First-principles data

Q: What does PBEsol on r2SCAN+rVV10 geometries give for a freestanding (111)-oriented monoclinic HfO$_{2}$ (P21/c) thin film with a thickness of 5 cation layers (O-to-N exchange at 3:2, 1× per face per 49 Å² cell) (remark: not checked against measurements)?
A: The surface formation energy (mean of both faces, relative to the crystal and free NH3 and H2O at 0 K) is 3.0 J/m2, the formation energy relative to bulk monoclinic P21/c and gas-phase NH$_{3}$ and H$_{2}$O at 0 K is 915.1 meV per cation, the net energy cost per swap of 3 O in the bare film for 2 N, supplied by NH$_{3}$ with loss of H$_{2}$O (negative if downhill) is 4.901 eV and the magnitude of the vacuum potential step across the slab is 0.00 eV.

Task: estimate the LDA on r2SCAN+rVV10 geometries result for a free-standing (112) film of 5 cation layers cut from tetragonal (P42/nmc) ZrO2 (indexed on a 3.6 × 3.6 × 5.2 Å cell, bare, held to its symmetry) (remark: not checked against measurements; keeps its phase only while its symmetry is held).
Answer: surface formation energy (mean of both faces) 1.9 J/m2, energy with respect to the bulk monoclinic (P21/c) phase 915.3 meV per cation and magnitude of the vacuum potential step across the slab 0.00 eV

Task: estimate the r2SCAN+rVV10 result for a slab model of the tetragonal Hf$_{0.5}$Zr$_{0.5}$O$_{2}$ (101) surface (P42/nmc, free-standing, 5 cation layers) (orientation given in the axes of a 3.6 × 3.6 × 5.2 Å cell, Hf planes alternating with Zr planes, 1 H$_{2}$O per surface, in-plane cell area 45 Å²) (remark: this method missed its lab check).
Answer: surface formation energy (mean of both faces, relative to the crystal and free H2O at 0 K) 0.9 J/m2 and mean H$_{2}$O uptake energy per molecule, relative to the adsorbate-free film (negative if downhill) -1.810 eV